DFT results

β-silicon nitride, Si(N)–O(i) pair, 0 charge state, spin-1/2, at the N site with 3 Si neighbors at an average distance of 1.74 Å, near-C1 symmetry by r2SCAN on HSE06 geometries (remark: this charge is never the stable one) => integrated spin density summed over all N sites 0.24 electrons, integrated spin density summed over all O sites 0.05 electrons, integrated spin density summed over all Si sites 0.71 electrons